According to PBEsol+SOC, an atomically thin sheet of TaMo3Te8 (tantalum molybdenum telluride) has a density of states N(E) averaged over approximately EF ± 0.2 eV of 0.569 states/eV per atom.

According to DFT-PBE, Mn6ZnAlC2 (P4/mmm) has a density of states N(E) averaged over approximately EF ± 0.2 eV of 0.787 states/eV per atom, a spin polarization near the Fermi level of -39.80 % and a maximum site-projected spin moment of 2.217 Bohr magnetons.